Compound; Space group; Functional; Result
Mg₂Rh₃Sn; P-3m1; r2SCAN; "ε1 at 633 nm -2.2; optical dielectric constant (imaginary part, 633 nm) 18"
La₂PtCuZn₄; Amm2; r2SCAN; "per-atom electron population of the occupied Cu(3d) states 9.7; occupied Cu 3d band centre relative to EF -3.38 eV; per-atom electron population of the occupied Zn(3d) states 9.9; occupied Zn 3d band centre relative to EF -7.37 eV"
IrPS; P2₁/c; HSE06; "calculated Eg (direct) 2.51 eV; calculated band gap with SOC 2.15 eV; calculated minimum direct band gap with spin-orbit coupling 2.52 eV"
V₃AsO₉; Cc; r²SCAN shifted to the HSE06 gap; "long-wavelength refractive index 1.93; clamped-ion dielectric permittivity ε(∞) 3.73; optical constant n at 589 nm 2.01; long-wavelength birefringence 0.039; refractive-index anisotropy at 589 nm 0.049; Abbe number (νd) 15"
CaRuB₄; Cmmm; r2SCAN; "volume-normalised absorption cross-section of a small spherical particle in water over 400–700 nm 13 μm²/μm³; volume-normalised absorption cross-section of a small spherical particle in water over 700–1350 nm 5.0 μm²/μm³"
ScNiP₂; P4/nmm; r2SCAN; average volume per atom 14.6 Å³ per atom
K₃MoF₇; Cm; r²SCAN+U; net magnetization 0.18 μB/atom
Ni₄Pt₄Ga; I4/mmm; r2SCAN; "Ni atomic magnetic moment μ(Ni) 0.79 Bohr magnetons; Pt atomic magnetic moment μ(Pt) 0.21 Bohr magnetons"
Cs3CaMg2Br9; P-3m1; r²SCAN+rVV10; "ab-plane hole mass 1.6 m_0; c-axis hole effective mass 1.7 m_0"
MgZnO2; R-3m; r²SCAN shifted to the HSE06 gap; "no(589 nm) 1.87; refractive index along the c axis at 589 nm 1.88"
Ag₃BiTe₃; R-3; r²SCAN+rVV10; average volume per atom 27.9 Å³ per atom
AuZn; P2₁3; r2SCAN; minimum gold–zinc bond distance d_min 2.66 Å